trigonal Be3TiO (#143) by r2SCAN (remark: the magnetic order is undecided) → net magnetic moment μ 0.23 μ_B/atom
orthorhombic AlBeMn4B4 (#51) by r2SCAN → net magnetic moment μ 0.00 μ_B/atom
Ta3Fe2Si (P-3m1) by r2SCAN → net magnetic moment μ 0.00 μ_B/atom
trigonal GaKSiO4 (#159) by r2SCAN → net magnetic moment μ 0.00 μ_B/atom